First-principles data

orthorhombic CaKI₃ (space group Cmcm) by DFT (r2SCAN) -> cell volume per atom 40.7 Å³ per atom
cubic VAlSr₂O₆ (space group Fm3̄m) by PET-MAD-S 1.6 (machine-learned potential) -> cell volume per atom 10.9 Å³ per atom
trigonal Sn₂SSeTe₂ (space group P3m1), -2% biaxial strain in the (0001) plane by r2SCAN+rVV10 -> cell volume per atom 27.6 Å³ per atom
orthorhombic IrCoHf₂Zr₂Si₄ (space group C222) by HSE12s -> cell volume per atom 17.1 Å³ per atom
InAl2PAs2 (space group Imm2), at 4 GPa by DFT (PBEsol) -> cell volume per atom 22.4 Å³ per atom
monoclinic Ta₂NbC₃ (space group C2/m) by TM -> cell volume per atom 11.1 Å³ per atom
MgHfIrZn (space group F-43m) by r2SCAN+rVV10 -> cell volume per atom 16.3 Å³ per atom
monoclinic Hg₄S₂SeTe (space group Cm) by DFT (r2SCAN) -> cell volume per atom 26.5 Å³ per atom